Calculated properties

a bilayer of WSiGeN4 (N-Si-N-W-N-Ge-N from the bottom) sliding from AbBcBbA BcCaCcB to AbBcBbA CaAbAaC stacking, sites lettered from the bottom, anions in capitals | LDA (remark: not checked against measurements) | lattice constant (fixed at the lone layer's): 2.932 Å | change in the electrostatic potential step (vacuum above minus below): -268.6 mV | switchable 2D polarization (half the magnitude of the change in the vertical dipole per area): 1.189 pC/m | sliding barrier (out of AbBcBbA CaAbAaC stacking): 15.50 meV per unit cell | sliding barrier per area (out of AbBcBbA CaAbAaC stacking): 2.082 meV/Å² | sliding barrier (out of AbBcBbA BcCaCcB stacking): 8.89 meV per unit cell